We ran r2SCAN on the (11-20) surface plane of NbAu2 [P6/mmm] and found that its vacuum work function is 5.09 eV.
When the (111) surface plane of PaRu3 [Pm-3m] is calculated with PBE, the vacuum work function is 4.04 eV.
We ran PBE on the (010) surface of LuSi [Pnma] and found that its vacuum work function is 3.54 eV.
We ran r2SCAN on the (10-12) surface plane of Ti2HgN [P63/mmc] and found that its vacuum work function is 3.56 eV.
We ran r2SCAN+rVV10 on the (001) surface of Th2PaO5Te [P4/nmm] and found that its vacuum work function is 4.68 eV.
We ran PBE on the (112) surface of Ni5CuSi2 [P4/mmm] (no spin) and found that its vacuum work function is 5.00 eV.
When the (110) surface plane of RbBaPt4 [F-43m] is calculated with r2SCAN+rVV10, the vacuum work function is 2.96 eV.
When the (210) surface plane of AcRhSi [P213] is calculated with r2SCAN, the vacuum work function is 3.30 eV.
When the (121) surface plane of La3Mg4Ge4 [Immm] is calculated with r2SCAN, the vacuum work function is 3.52 eV.
We ran r2SCAN+rVV10 on the (0001) surface plane of Zr2Nb2Tl2C3 [P-3m1] and found that its vacuum work function is 4.41 eV.
When the (11-20) surface plane of ThSi2 [P6/mmm] is calculated with r2SCAN+rVV10, the vacuum work function is 3.77 eV.
When the (110) surface plane of ZrGa2 [Cmmm] is calculated with r2SCAN, the vacuum work function is 4.54 eV.
We ran r2SCAN on the (103) surface plane of ScPS [Pnma] and found that its vacuum work function is 4.49 eV.
We ran r2SCAN on the (100) surface plane of BaNiSi [Pnma] (spin polarisation off) and found that its vacuum work function is 3.33 eV.
When the (0001) surface of Ca3Co2Al4Si7 [P-3m1] (no spin) is calculated with r2SCAN, the vacuum work function is 2.56 eV.
We ran r2SCAN on the (001) surface plane of BaMg2Ge2 [I4/mmm] and found that its vacuum work function is 2.43 eV.